Computed values

SOGGA11 predicts that O3-MoLiO2 has an electronic DOS in a window of about ±0.4 eV centered on the Fermi energy of 0.234 states/eV per atom.
SevenNet-l3i5+D3(BJ) (machine-learned potential) predicts that triclinic AlGaHgTe2SSe [P1, triclinic] has a bulk modulus of 35 GPa.
CHGNet 0.3.0 (machine-learned potential) predicts that hexagonal IrB [P-6m2, hexagonal] (remark: without LO-TO splitting) has a top zone-centre optical mode of 426 cm-1.
MS-PBEl predicts that tetragonal Pb4S2SeTe [P4mm, tetragonal] (+4.5% uniaxial strain along [100]) has an energy relative to the unstrained structure of 9.622 meV per atom and a uniaxial normal stress (compression negative) of 2.309 GPa.